At the r²SCAN molecular dynamics level, the recoil ejection of H from the surface of Ge(100)-(2×1) with 0.5 ML SH and 0.5 ML H, one of each on every dimer, SH on the same side of every dimer in the row (PKA: outermost H with 1 H–S bond to the surface, direction: outward normal, cell: 1.28 nm², temperature: 0 K) (remark: not checked against measurements) shows an outward kinetic energy left to the H once it has escaped (estimated after a recoil of 4.562 eV) of 0.18 eV and an outward kinetic energy left to the H once it has escaped (estimated after a recoil of 5.473 eV) of 1.25 eV.